Computed values

gaseous Sc(SiH3)3, name: tris(silyl)scandium | binary-encounter-Bethe (BEB) theory on Hartree-Fock orbitals with an ωB97M-V threshold (remark: not checked against measurements; Hartree-Fock's electronic state may differ from DFT's) | peak total electron-impact ionization cross section: 18.4 Å² | electron energy at the peak of the ionization cross section: 56 eV
La,Nb co-doped antipolar orthorhombic Pbca HfO2 with 3.12% La and 3.12% Nb on the cation sites, zero stress, one Hf30LaNbO64 special quasirandom structure (SQS) | HSE06 on r2SCAN+rVV10 geometries (remark: not checked against measurements) | energy relative to the polar Pca21 phase: -12.8 meV per formula unit
aqueous cleavage of the Ge-N bond of Ge(OH)3-NHGeH3 (a cluster model of germanium oxynitride) by F⁻, plus 3 explicit H2O, etchant conc. 1 M, proceeding associatively | ωB97M-V/C-PCM//B3LYP-D4 (remark: this method missed its lab check; the change with temperature is unreliable) | log10 of the Eyring rate per bond in s⁻¹ (80 °C, 1 mol/L of etchant): 4.5
wurtzite AlN in P63mc, Fe on Al's site, neutral, 5 unpaired electrons, averaged over directions | PBEsol (partly with r2SCAN force constants) + T-matrix and Boltzmann transport (remark: the same calculation in r2SCAN missed its lab check; leaves out scattering by the defect's spin or reorientation) | threshold defect concentration (lowering the lattice thermal conductivity at 300 K by 10%): 9e+18 cm⁻³ | threshold defect concentration (lowering the lattice thermal conductivity at 300 K by 50%): 1.5e+20 cm⁻³